{"formula": "VPt₃S₄Se₄", "case": "In(Pt) (next to 3 S and 3 Se) in a sheet, sublattice concentration 1/9", "xc": "BLYP", "cell spin magnetic moment [μB]": 2.013, "maximum site-projected spin moment [μB]": 0.919}
{"formula": "In2Ga4Te3S3", "case": "Sb substituting for Te (next to 1 Ga and 2 In) in a sheet, 16.7% Sb", "xc": "HSE06", "remark": "doubtful", "cell spin magnetic moment [μB]": 0.000, "maximum site-projected spin moment [μB]": 0.000}
{"formula": "LiLa2RuO6", "sg": "P21/c", "case": "neutral La-on-Ru antisite, 40-atom cell", "xc": "vdW-DF2", "remark": "not the ground state", "cell spin magnetic moment [μB]": 7, "maximum site-projected spin moment [μB]": 1.624}
{"formula": "CsHPtF6", "sg": "C2", "case": "Ga substituting for Pt, 1 in 4", "xc": "r2SCAN", "cell spin magnetic moment [μB]": 1, "maximum site-projected spin moment [μB]": 0.193}
{"formula": "K₂TiWN₄", "sg": "No. 82", "case": "neutral Ti(W), 40-atom simulation cell", "xc": "PBEsol", "remark": "doubtful: the moment doesn't fit the electron count, so bands are partly filled on this k-mesh", "cell spin magnetic moment [μB]": 1.852, "maximum site-projected spin moment [μB]": 0.211}
{"formula": "In₂Ga₅As₆Sb", "sg": "No. 44", "case": "neutral V(As) (site 6 of 6), 28-atom simulation cell", "xc": "HSE12s", "remark": "doubtful", "cell spin magnetic moment [μB]": 0.210, "maximum site-projected spin moment [μB]": 0.034}
{"formula": "NiAs-type MgTe", "case": "Rh(Mg), sublattice concentration 1/18", "xc": "PBEsol", "cell spin magnetic moment [μB]": 0.998, "maximum site-projected spin moment [μB]": 0.506}
{"formula": "KNaSmTaO₅", "sg": "No. 129", "case": "Ag(Na), sublattice concentration 1/4", "xc": "TASK", "cell spin magnetic moment [μB]": 20, "maximum site-projected spin moment [μB]": 4.897}
{"formula": "In2Ga3Al2Sb7", "sg": "Imm2", "case": "neutral Al-on-Sb antisite (site 5 of 7), 28-atom cell", "xc": "r2SCAN", "remark": "doubtful", "cell spin magnetic moment [μB]": 0.296, "maximum site-projected spin moment [μB]": 0.048}
{"formula": "Ba₂Ta₂O₇", "sg": "No. 63", "case": "K(Ba) (12-fold site), sublattice concentration 1/8", "xc": "PBEsol", "remark": "doubtful: the moment doesn't fit the electron count, so bands are partly filled on this k-mesh", "cell spin magnetic moment [μB]": 0.563, "maximum site-projected spin moment [μB]": 0.037}
{"formula": "Sr₂CuO₂At", "sg": "No. 166", "case": "Co(Cu), sublattice concentration 1/4", "xc": "PBEsol", "cell spin magnetic moment [μB]": 2, "maximum site-projected spin moment [μB]": 1.692}
{"formula": "H2MnPO5", "sg": "C2/c", "case": "S substituting for O (next to 1 P), 1 in 20", "xc": "r2SCAN", "remark": "not the ground state", "cell spin magnetic moment [μB]": 16, "maximum site-projected spin moment [μB]": 3.520}
{"formula": "Cs₂NaAlF₆", "sg": "No. 225", "case": "S(F), sublattice concentration 1/24", "xc": "PBEsol+D3(BJ)", "cell spin magnetic moment [μB]": 1, "maximum site-projected spin moment [μB]": 0.442}
{"formula": "InAl2P3", "sg": "P3m1", "case": "Ge substituting for Al (site 4 of 4), 1 in 16", "xc": "WC", "remark": "doubtful: the moment doesn't fit the electron count, so bands are partly filled on this k-mesh", "cell spin magnetic moment [μB]": 0.556, "maximum site-projected spin moment [μB]": 0.059}
{"formula": "CaMg5Se6", "sg": "C2/m", "case": "neutral Mg vacancy (site 3 of 3), 36-atom cell", "xc": "LDA", "remark": "doubtful", "cell spin magnetic moment [μB]": 0.324, "maximum site-projected spin moment [μB]": 0.047}
{"formula": "GdNbO₄", "sg": "No. 15", "case": "Ir(Nb), sublattice concentration 1/4", "xc": "PBEsol+SOC", "remark": "doubtful", "cell spin magnetic moment [μB]": 26.66, "maximum site-projected spin moment [μB]": 6.733, "maximum magnitude of the site-projected orbital moment [μB]": 0.151}